Q: What does rVV10 give for hexagonal Mo3S8W [P-6m2]?
A: The electron band mass is 0.68 m₀.

Q: What does r2SCAN meta-GGA give for tetragonal InN5Sc4 [I4/m]?
A: The electron band mass is 0.52 m₀.

Q: What does r2SCAN meta-GGA give for monoclinic HgS2Zn [Cm]?
A: The electron band mass is 0.11 m₀.

Q: What does r2SCAN meta-GGA give for monoclinic FeNaO6Sn2 [C2/c] (+1.6% equibiaxial strain in (001), other strain components zero) (remark: not the ground state)?
A: The electron band mass is 2.06 m₀.

Q: What does rVV10 give for monoclinic Mo2SSeTe2 [Cm] (+6.75% shear, axes [100] and [010])?
A: The electron band mass is 0.75 m₀.

Task: estimate the DFT-LDA result for cristobalite-like germanium diselenide [I-42d] (-2.4% [100] uniaxial strain, lateral dimensions fixed).
Answer: electron band mass 0.48 m₀

Task: estimate the PBE+D3(BJ) result for rhombohedral AgBiO2 [R-3m] (+1.5% equibiaxial strain in (0001), other strain components zero).
Answer: electron band mass 0.45 m₀

Q: What does vdW-DF-cx give for monoclinic MnNiP2S6 [C2] (remark: doubtful: the gap is so narrow that the bands may be inverted)?
A: The electron band mass is 1.05 m₀.

Q: What does SCAN give for triclinic Se7Te2 [P1]?
A: The electron band mass is 0.08 m₀.

Task: estimate the GGA-PBEsol result for rhombohedral BiO6Sc3 [R3] (uniaxial strain ∥ [0001]: +0.5%).
Answer: electron band mass 1.31 m₀

Task: estimate the PBE+D3(BJ) result for orthorhombic AuI2K5O2 [Pbam] (pressurized to 4 GPa).
Answer: electron band mass 0.64 m₀

Q: What does GLLB-SC give for GeC3O8 [C2] (+1.5% biaxial strain in the (001) plane)?
A: The electron band mass is 0.96 m₀.

Q: What does GGA-PBEsol give for InGa2N3 [Cm] (-3% biaxial strain in the (001) plane)?
A: The electron band mass is 0.11 m₀.

Q: What does GGA-PBE give for YLuAl2O6 [I-42m]?
A: The electron band mass is 0.71 m₀.

Task: estimate the r2SCAN meta-GGA result for monoclinic Al3GaN4 [Pm].
Answer: electron band mass 0.29 m₀

Q: What does PBE+D3(BJ) give for monoclinic S3Sb4Se3 [Pm] (uniaxial strain ∥ [010]: +0.5%)?
A: The electron band mass is 0.46 m₀.